Within r2SCAN-D4//ωB97X-D3(BJ), the gas-phase dissociative electron attachment e⁻ + InCl2(NMe3) → InCl2⁻ + NMe3 (remark: not checked against measurements) is found to have a thermodynamic threshold (T = 0 K) of -2.05 eV.

Within CCSD(T)//ωB97X-D3(BJ), the gas-phase dissociative electron attachment e⁻ + GeMe2Cl → GeMeCl + CH3⁻ (remark: not checked against measurements) is found to have a thermodynamic threshold (T = 0 K) of 1.65 eV.

Within B2GP-PLYP-D3(BJ)//ωB97X-D3(BJ), the gas-phase ion-pair formation e⁻ + InMe(CF3) → In(CF3)⁺ + CH3⁻ + e⁻ (remark: not checked against measurements) is found to have a thermodynamic threshold (T = 0 K) of 8.91 eV.

the gas-phase dissociative electron attachment e⁻ + BMe(OEt) → BMe + OEt⁻ was studied in ωB97M-V//ωB97X-D3(BJ) (remark: not checked against measurements), where its thermodynamic threshold (T = 0 K) equals 2.96 eV.

Within B2GP-PLYP-D3(BJ)//ωB97X-D3(BJ), the gas-phase dissociative electron attachment e⁻ + WCp2H2 → WCpH2 + Cp⁻ (remark: not checked against measurements; a ground state's spin is unsure) is found to have a thermodynamic threshold (T = 0 K) of 4.08 eV.

Within B2GP-PLYP-D3(BJ)//ωB97X-D3(BJ), the gas-phase ion-pair formation e⁻ + MoH(CO)5 → Mo(CO)5⁺ + H⁻ + e⁻ (remark: not checked against measurements) is found to have a thermodynamic threshold (T = 0 K) of 9.27 eV.

Within CCSD(T)//ωB97X-D3(BJ), dissociative electron capture by gaseous Si(O)HBr to give SiOBr⁻ and atomic hydrogen (remark: not checked against measurements) is found to have a thermodynamic threshold (T = 0 K) of 0.20 eV.

the gas-phase dissociative ionization e⁻ + VO(OMe) → V(OMe) + O⁺ + 2 e⁻ was studied in B2GP-PLYP-D3(BJ)//ωB97X-D3(BJ) (remark: not checked against measurements), where its thermodynamic threshold (T = 0 K) equals 20.34 eV.